First-principles data

binary-encounter-Bethe (BEB) theory on G0W0 levels//ωB97X-D3(BJ) gives gaseous dmamp (name: 1-dimethylamino-2-methyl-2-propoxyl radical) (remark: not checked against measurements) a total electron-impact ionization cross section at 10 eV of 0.302 Å², a total electron-impact ionization cross section at 12 eV of 0.847 Å², a total electron-impact ionization cross section at 15 eV of 2.51 Å², a total electron-impact ionization cross section at 20 eV of 7.12 Å², a total electron-impact ionization cross section at 30 eV of 14.1 Å² and a total electron-impact ionization cross section at 50 eV of 20.0 Å².
DD-r2SCAN predicts that Hf on Si's site next to P on Si's site in beta-Si3N4 [P63/m] (in its lowest form at each charge) (remark: not checked against measurements) has a relaxation volume (charge -1, Fermi level at the valence band top) of 12.6 Å³, a relaxation volume (charge -1, Fermi level at the conduction band bottom) of 10.4 Å³, a slope of the formation energy with tensile biaxial strain in the (001) plane (charge -1, Fermi level at the valence band top) of -379 meV/%, a slope of the formation energy with tensile strain under uniaxial stress along [100] (charge -1, Fermi level at the valence band top, minimum over orientations) of -374 meV/% and a slope of the formation energy with tensile strain under uniaxial stress along [100] (charge -1, Fermi level at the valence band top, maximum over orientations) of 27 meV/%.
r2SCAN molecular dynamics predicts that the recoil ejection of HfF2 from the surface of fluorine-modified monoclinic HfO$_{2}$($\bar{1}$11) (formerly bare, O substituted by 2 F, 10.7 per nm²) (kick along the outward normal to the group HfF2 as a whole, which has 4 Hf-F bonds to the surface and whose Hf lies 1.63 Å below the highest atom, 1.31 nm² cell at 0 K, one trajectory after a recoil of 10.88 eV, the departing fragment being the kicked atoms with any ligands that hung on them, less any that have broken away) (remark: may be off, as the trajectory didn't conserve energy well) has a kinetic energy of the departing fragment along the normal (at 16.85 fs) of 9.76 eV, a kinetic energy of the departing fragment along the normal (at 34.72 fs) of 7.76 eV, a kinetic energy of the departing fragment along the normal (at 55.72 fs) of 5.43 eV, a kinetic energy of the departing fragment along the normal (at 82.72 fs) of 3.75 eV, a kinetic energy of the departing fragment along the normal (at 109.72 fs) of 2.43 eV and a kinetic energy of the departing fragment along the normal (at 147.46 fs) of 2.52 eV.
RPBE on rescaled rev-vdW-DF2 geometries gives substitutional H on the Ti site 1.3 Å below the Si-terminated C49-TiSi$_{2}$(021) surface (axes a < c < b, H sits at the side of the vacancy, whose formation is included) (remark: the same calculation in rev-vdW-DF2 missed its lab check on pure metals; the real surface would probably be partly covered by its own adatoms; metastable, as the impurity lies lower away from the site) a substitution energy (H taken from gaseous ½ H2, Ti returned to solid Ti) of 2.93 eV and a segregation energy (from the like site 4.5 Å deep, negative if this site is favored) of -0.77 eV.
RPBE gives an adsorbed Au monomer on compressively strained Ir(111) (1.5%, biaxial) (remark: not checked against measurements) a hopping diffusion barrier in the easiest direction of 0.126 eV.
r2SCAN + defect scattering theory predicts that a pair made of a vacancy on the aluminum sublattice and interstitial nitrogen (V$_{Al}$–N$_{i}$) in Al$_{5}$Mo [R$\bar{3}$c] (vacancy on the 12c Al site, in a hole beside the vacant site) (remark: not checked against measurements; probably only metastable against splitting into two defects) has a residual resistivity in the dilute limit (averaged over directions) of 29.0 μΩ cm per at.%, a residual resistivity in the dilute limit (along a) of 31.3 μΩ cm per at.% and a residual resistivity in the dilute limit (along c) of 24.4 μΩ cm per at.%.
HSE06 ΔSCF on r2SCAN+rVV10 geometries predicts that a surface Zn atom (bonded to 4 O, and to O of the adsorbate; 1.1 Å below the adsorbate-free surface's top heavy atom) beside the adsorbed product of the step OH* + H2O2 → OOH* + H2O on hydroxylated wurtzite ZnO(0001), with 5.6 bridging OH per nm² (coverage 0.92 per nm²) (remark: the slab has an unscreened polarization field; the slab's own field lowers the top's lines by roughly 0.2 eV against the substrate's; its calibration, in a metal, may not carry over; the product may have lower forms) has a core-level Zn 2p3/2 binding energy (from the vacuum level of the adsorbate-free surface, calibrated to one measured line) of 1024.42 eV.
r2SCAN+rVV10 predicts that an Ir adatom on Re(0001) (remark: this method missed its lab check on metal adatoms) has an adsorption energy from the free atom (negative if bound) of -6.796 eV.